HSEsol gives vanadium digermanide (VGe₂) [I4/mmm, tetragonal] a cell volume per atom of 13.9 A^3/atom.
HISS predicts that Zn2Al [C2/m] (on the lattice of Au2Al) (remark: doubtful: it relaxed to a cell whose proportions differ from the given one's by over 8%) has a computed band gap of 0.00 eV.
HSE gives Cs₂ZnGeTe₄ [I-42m, tetragonal] a lowest Γ-point phonon frequency excluding acoustic modes (imaginary reported as negative) of 33.64 cm⁻¹.
r²SCAN predicts that Sn₂S [P6₃/mmc, hexagonal] (remark: without LO-TO splitting) has a top zone-centre optical mode of 145 cm⁻¹.